* C7H5Bi (Pc): rVV10 lowest optical phonon at the zone centre (negative if imaginary) 17.76 cm⁻¹
* orthorhombic Nb3Co4Ge2Si2 (Immm): PBEsol lowest optical phonon at the zone centre (negative if imaginary) 92.79 cm⁻¹
* Fe7Mn (Cmmm): MACE-MPA-0 (machine-learned potential) lowest optical phonon at the zone centre (negative if imaginary) 54.99 cm⁻¹
* tetragonal Ti2FeIr2PdTl2 (P-4m2): PBEsol lowest optical phonon at the zone centre (negative if imaginary) 73.78 cm⁻¹
* trigonal NbGe2O6 (P-31m): PBEsol lowest optical phonon at the zone centre (negative if imaginary) 157.9 cm⁻¹
* Sb3AlN2As2 (P3m1): HSE06 lowest optical phonon at the zone centre (negative if imaginary) 13.04 cm⁻¹
* hexagonal CrFe3 (P-6m2): BLYP lowest optical phonon at the zone centre (negative if imaginary) 106.3 cm⁻¹
* orthorhombic LaRuC2 (Amm2): PET-OMAD-S (machine-learned potential) lowest optical phonon at the zone centre (negative if imaginary) 112.2 cm⁻¹
* W2AlInS8 (Cm): PET-OMAD-S (machine-learned potential) lowest optical phonon at the zone centre (negative if imaginary) 56.89 cm⁻¹
* tetragonal Ni3Pt4Cu (P4/mmm): SevenNet-l3i5 (machine-learned potential) lowest optical phonon at the zone centre (negative if imaginary) 52.90 cm⁻¹
* orthorhombic B2Al2AsSb3 (Fmm2): PET-OMat-S (machine-learned potential) lowest optical phonon at the zone centre (negative if imaginary) 87.22 cm⁻¹
* rhombohedral Cu8In3Sn (R3m): PBEsol lowest optical phonon at the zone centre (negative if imaginary) 53.96 cm⁻¹
* carbon dioxide-III, external pressure of 6 GPa: MACE-MPA-0+D3(BJ) (machine-learned potential) lowest optical phonon at the zone centre (negative if imaginary) 111.8 cm⁻¹
* cubic CoAl2 (Fm-3m): EAM (force field) lowest optical phonon at the zone centre (negative if imaginary) 237.8 cm⁻¹
* trigonal Au2GeSe3 (P31m): PET-MAD-S 1.6 (machine-learned potential) lowest optical phonon at the zone centre (negative if imaginary) -34.18 cm⁻¹
* WRu2Zn (P4/mmm): PBEsol lowest optical phonon at the zone centre (negative if imaginary) 112.7 cm⁻¹
* AlB2-type VB2 (P6/mmm), -0.8% biaxial strain in the (0001) plane: PBEsol lowest optical phonon at the zone centre (negative if imaginary) 494.1 cm⁻¹
* monoclinic NaHfPO5 (C2/c): SevenNet-0+D3(BJ) (machine-learned potential) lowest optical phonon at the zone centre (negative if imaginary) 40.41 cm⁻¹
* Zn7S3Te4 (R3m): Stillinger-Weber (force field) lowest optical phonon at the zone centre (negative if imaginary) 30.19 cm⁻¹
* Pt2CoAl3 (P4/mmm): MACE-MPA-0 (machine-learned potential) lowest optical phonon at the zone centre (negative if imaginary) 46.92 cm⁻¹
* hexagonal Ba4Ta2O9 (P63/m), +2.4% [1-100] uniaxial strain: PBEsol lowest optical phonon at the zone centre (negative if imaginary) 36.35 cm⁻¹, mean electronic relative permittivity 3.943, long-wavelength refractive index (mean over directions) 1.986
* tetragonal Sr3In2O5Te (P4/mmm): SevenNet-l3i5 (machine-learned potential) lowest optical phonon at the zone centre (negative if imaginary) -113.9 cm⁻¹
* AlB2-type tantalum diboride (P6/mmm): PET-MAD-S 1.6 (machine-learned potential) lowest optical phonon at the zone centre (negative if imaginary) 418.9 cm⁻¹
* cubic WMn4Al (F-43m): PBEsol lowest optical phonon at the zone centre (negative if imaginary) 139.5 cm⁻¹
* Co2AuAl4 (Imm2): PBEsol lowest optical phonon at the zone centre (negative if imaginary) 65.03 cm⁻¹
* Be6CdHgSe8 (F-43m): PBEsol lowest optical phonon at the zone centre (negative if imaginary) 46.39 cm⁻¹, mean electronic relative permittivity 7.058, onset of strong absorption (10 per μm) 2.893 eV, reflectance at 589 nm 25.75 %, refractive index at 589 nm 3.052, extinction coefficient at 589 nm 0.155
* tetragonal InGa6P7 (I-4m2): PET-OMat-S (machine-learned potential) lowest optical phonon at the zone centre (negative if imaginary) 53.02 cm⁻¹
* Ca3Mg3In2Ga (P-62m): HSE06 lowest optical phonon at the zone centre (negative if imaginary) 81.82 cm⁻¹
* rhombohedral TaNb2W4Mo (R-3m): HSE06 lowest optical phonon at the zone centre (negative if imaginary) 129.9 cm⁻¹
* orthorhombic MoZr2TiN2 (Amm2): PET-OMat-S (machine-learned potential) lowest optical phonon at the zone centre (negative if imaginary) 71.67 cm⁻¹
* NbRh2Al (Fm-3m): PET-OMAD-S (machine-learned potential) lowest optical phonon at the zone centre (negative if imaginary) 81.48 cm⁻¹
* tetragonal CaRhC (P42/mmc): SevenNet-l3i5 (machine-learned potential) (remark: doubtful: it relaxed to a cell whose proportions differ from the given one's by over 8%) lowest optical phonon at the zone centre (negative if imaginary) -49.80 cm⁻¹